DFT results

Within r²SCAN + spin-orbit coupling, Cr6AlSn [R-3] is found to have a magnetocrystalline anisotropy constant of 0.47 MJ/m³ and a magnetic anisotropy energy (MAE) of 0.061 meV per magnetic atom.
GdSiO [R-3m] was studied in r²SCAN + spin-orbit coupling, where its magnetocrystalline anisotropy constant equals 0.36 MJ/m³ and its magnetic anisotropy energy (MAE) equals 0.12 meV per magnetic atom.
BiIn2CrO6 [R3] was studied in r²SCAN + spin-orbit coupling, where its magnetocrystalline anisotropy constant equals 0.0022 MJ/m³ and its magnetic anisotropy energy (MAE) equals 0.0018 meV per magnetic atom.
LaCo2Al [R-3m] was studied in r²SCAN + spin-orbit coupling, where its magnetocrystalline anisotropy constant equals -1.18 MJ/m³ and its magnetic anisotropy energy (MAE) equals -0.29 meV per magnetic atom.
Within r²SCAN + spin-orbit coupling, trirutile Cr2MoO6 is found to have a magnetocrystalline anisotropy constant of -0.16 MJ/m³ and a magnetic anisotropy energy (MAE) of -0.047 meV per magnetic atom.
Within r²SCAN + spin-orbit coupling, Fe3GaAl [R-3m] is found to have a magnetocrystalline anisotropy constant of 0.41 MJ/m³, a magnetic anisotropy energy (MAE) of 0.058 meV per magnetic atom, an anisotropy field B_a of 0.94 T, a magnetic hardness parameter √(K/(μ₀M_s²)) of 0.65 and a theoretical maximum energy product of 240 kJ/m³.
Within r²SCAN + spin-orbit coupling, TaCo [Pnma] is found to have a magnetocrystalline anisotropy constant of 1.67 MJ/m³ and a magnetic anisotropy energy (MAE) of 0.30 meV per magnetic atom.
Within r²SCAN + spin-orbit coupling, Sc6CoIr5 [Cmmm] is found to have a magnetocrystalline anisotropy constant of 0.20 MJ/m³ and a magnetic anisotropy energy (MAE) of 0.24 meV per magnetic atom.